At the rev-vdW-DF2 level, Se2S (space group P21) (-1.2% (001) biaxial strain) (remark: doubtful: it relaxed to a cell whose proportions differ from the given one's by over 8%) shows a hole effective mass (harmonic mean over directions) of 0.591 m_e, an E_strain of 0.866 meV atom⁻¹ and a direction-averaged in-plane stress σip (positive for tension) of -0.374 GPa.

At the LAK level, Hf3Si2GeN8 (space group Cm) (at p = 10 GPa) (remark: doubtful) shows a hole effective mass (harmonic mean over directions) of 0.782 m_e.

According to HSE06 hybrid DFT, SnMgSe2 (space group Pmc21) (remark: doubtful) has a hole effective mass (harmonic mean over directions) of 0.834 m_e.

According to TASK, Cs3ReO4 (space group Imm2) has a hole effective mass (harmonic mean over directions) of 3.721 m_e.

At the r2SCAN meta-GGA level, Cd3Zn5S4Se4 (space group P3m1) (at 6 GPa) shows a hole effective mass (harmonic mean over directions) of 0.442 m_e.

According to LAK, ordered Mg0.25Zn0.75Po (space group P-43m) has a hole effective mass (harmonic mean over directions) of 0.063 m_e.

At the DFT (PBEsol) level, BaSeP2O8 (space group C2/m) (remark: doubtful) shows a hole effective mass (harmonic mean over directions) of 2.522 m_e.

According to r2SCAN meta-GGA, KPH (space group P1) (remark: doubtful: two programs disagree under PBEsol) has a hole effective mass (harmonic mean over directions) of 2.031 m_e.

According to rev-vdW-DF2, SnO (space group Pmn21) (-1.5% (100) biaxial strain) has a hole effective mass (harmonic mean over directions) of 0.914 m_e, an E_strain of 1.416 meV atom⁻¹ and a direction-averaged in-plane stress σip (positive for tension) of -0.571 GPa.

At the SCAN level, K3SF (space group Pm-3m) shows a hole effective mass (harmonic mean over directions) of 1.087 m_e.

At the MS1 level, LiLuPdGe (space group F-43m) shows a hole effective mass (harmonic mean over directions) of 0.218 m_e.

According to rVV10, HfMo2O8 (space group P-3m1) (remark: doubtful: it relaxed to a cell whose proportions differ from the given one's by over 8%) has a hole effective mass (harmonic mean over directions) of 2.905 m_e, a C11 of 65.30 GPa, a C12 of 123.8 GPa, a C13 of 23.91 GPa and a C33 of 13.13 GPa.

At the SCAN level, CuAlS2 (space group P42/m) shows a hole effective mass (harmonic mean over directions) of 1.152 m_e. Measurements on CuAlS2 (I-42d) find a hole mass of 1.1 m_e (single crystal, heavy holes, topmost valence band V1, from exciton translation mass 1.0-1.3, exciton reflectivity analysis).

At the TASK level, Kr (space group P63/mmc) (remark: doubtful) shows a hole effective mass (harmonic mean over directions) of 3.942 m_e.

At the DFT-LDA level, ordered Cd0.5Zn0.5S (space group P3m1) (+2% biaxial (0001) strain at constant perpendicular cell length) shows a hole effective mass (harmonic mean over directions) of 0.417 m_e, an E_strain of 8.186 meV atom⁻¹ and a direction-averaged in-plane stress σip (positive for tension) of 2.933 GPa.

At the r2SCAN meta-GGA level, inverse spinel Mg2TiO4 (space group Imma) (remark: doubtful) shows a hole effective mass (harmonic mean over directions) of 1.845 m_e.